First-principles data

At the HSE06 level, Ca6 S4 Se1 Te1 (space group No. 5) shows a lattice constant a of 7.190 Å, a b-axis lattice constant of 12.45 Å, a c lattice constant of 7.168 Å, a D_calc of 3.157 g/cc, a mean distance to the closest neighbouring atom of 2.849 Å and a β (conventional cell) of 109.4 deg.

According to r2SCAN, Cu2 Hf1 Sn4 Zr1 (space group No. 99) has a lattice constant a of 4.156 Å, a c lattice constant of 9.215 Å, a D_calc of 9.095 g/cc, a mean distance to the closest neighbouring atom of 2.797 Å and an average distance from Cu to its 12 nearest neighbors of 2.882 Å.

According to r2SCAN, Al2 Co2 Cu1 Ti1 (space group No. 38) has a lattice constant a of 2.881 Å, a b-axis lattice constant of 4.102 Å, a c lattice constant of 12.49 Å, a D_calc of 6.373 g/cc, a mean distance to the closest neighbouring atom of 2.476 Å and an average distance from Al to its 14 nearest neighbors of 2.687 Å.

According to r2SCAN, cristobalite-type germanium dioxide (space group No. 92) has a lattice constant a of 4.981 Å, a c lattice constant of 7.101 Å, a D_calc of 3.944 g/cc, a mean distance to the closest neighbouring atom of 1.749 Å and an average distance from Ge to its 4 nearest neighbors of 1.749 Å. Measurements on GeO2 (P41212) find a = 4.99, c = 7.06 Å (α-cristobalite type). Measurements on GeO2 (α) find a density of 6.239 g/cm³.

At the r2SCAN level, Rh3 Sn1 (space group No. 221) shows a lattice constant a of 3.929 Å, a D_calc of 11.71 g/cc, a mean distance to the closest neighbouring atom of 2.778 Å and an average distance from Rh to its 12 nearest neighbors of 2.778 Å.

According to r2SCAN, Ge1 Sc2 Te1 (space group No. 166) has a lattice constant a of 4.017 Å, a c lattice constant of 20.15 Å, a D_calc of 5.133 g/cc, a mean distance to the closest neighbouring atom of 2.803 Å and an average distance from Sc to its 6 nearest neighbors of 2.869 Å.

At the r2SCAN level, Fe3 Ir1 (space group No. 194) shows a lattice constant a of 5.065 Å, a c lattice constant of 3.974 Å, a D_calc of 13.53 g/cc, a mean distance to the closest neighbouring atom of 2.440 Å and an average distance from Ir to its 12 nearest neighbors of 2.520 Å.

According to PBEsol, Co2 Pt1 (space group No. 62) has a lattice constant a of 5.142 Å, a b-axis lattice constant of 3.676 Å, a c lattice constant of 7.692 Å, a D_calc of 14.30 g/cc, a mean distance to the closest neighbouring atom of 2.498 Å and an average distance from Pt to its 12 nearest neighbors of 2.593 Å.